Simulation summary

ωB97M-V//ωB97X-D3(BJ) gives the gas-phase dissociative electron attachment e⁻ + Rh(acac)(C2H4) → Rh(C2H4)⁻ + acac (acac: acetylacetonato) (remark: not checked against measurements; spin-contaminated) a thermochemical threshold energy at 0 K of 3.07 eV.
r2SCAN+rVV10 gives the band of the rock of SiH3 bonded to Ge (4 modes per cell) at the reacting site after the step Si2H6(g) → SiH3* + SiH3* (at neighbouring atoms of two dimers in one row (bare Ge and bare Ge)) on Si(001)-(2×1) slab with the remaining surface sites passivated by hydrogen (2.4 nm² per periodic cell) (remark: the product may have lower forms) a harmonic wavenumber of the band's lowest mode of 507 cm-1 and a harmonic wavenumber of the band's highest mode of 523 cm-1.
r2SCAN-D4//ωB97X-D3(BJ) predicts that the gas-phase ion-pair formation e⁻ + MoCl4(PMe3)2 → MoCl3(PMe3)2⁺ + Cl⁻ + e⁻ (remark: not checked against measurements) has a thermochemical threshold energy at 0 K of 5.61 eV.
harmonic transition-state theory on optB88-vdW//rev-vdW-DF2 predicts that the reaction MoF5* + SiH3* → MoF4* + SiH3F* on Si-terminated hexagonal MoSi2(10-11) (remark: the same calculation in rev-vdW-DF2 missed its lab check on barriers; the surface itself rearranges; the barrier may be too low, as DFT didn't follow the whole path) has a log10 of the forward rate constant in s⁻¹ (200 °C, per site at unit coverages) of 3.4, a log10 of the forward rate constant in s⁻¹ (300 °C, per site at unit coverages) of 5.2, a log10 of the forward rate constant in s⁻¹ (400 °C, per site at unit coverages) of 6.4 and a log10 of the backward rate constant in s⁻¹ (300 °C, per site at unit coverages) of 3.7.